Calculations on Ag4HfTe4 (I-42m) with r2SCAN+rVV10 yield an energy separation between the two highest valence bands of 0.02 eV.

With r2SCAN, we obtain for CuPO4 (Pnma) an energy separation between the two highest valence bands of 0.00 eV.

Calculations on rubidium potassium indium chloride (Rb3K2InCl6) (C2/m) with r2SCAN+rVV10 yield an energy separation between the two highest valence bands of 1.71 eV.

With r2SCAN+rVV10, we obtain for Y2SnSe4 (C2/m) an energy separation between the two highest valence bands of 1.05 eV.

Calculations on inverse spinel Zn2SnO4 (Imma) with r2SCAN yield an energy separation between the two highest valence bands of 0.23 eV.

Calculations on Rb2UO2I4 (C2/m) with r2SCAN+rVV10 yield an energy separation between the two highest valence bands of 0.22 eV.

Calculations on WTeO6 (P2_1/c) with r2SCAN yield an energy separation between the two highest valence bands of 0.00 eV.

With r2SCAN+rVV10, we obtain for Y2Te3 (Fddd) an energy separation between the two highest valence bands of 0.00 eV.

With r2SCAN+rVV10, we obtain for C5H5NIBr (P-1) an energy separation between the two highest valence bands of 0.00 eV.

Calculations on ZnGa2Te2Se2 (P1) with r2SCAN+rVV10 yield an energy separation between the two highest valence bands of 0.10 eV.

Calculations on Ge4Te3S (P2/c) with r2SCAN+rVV10 yield an energy separation between the two highest valence bands of 0.08 eV.

Calculations on matlockite-type BaClF (P4/nmm) with r2SCAN yield an energy separation between the two highest valence bands of 0.00 eV.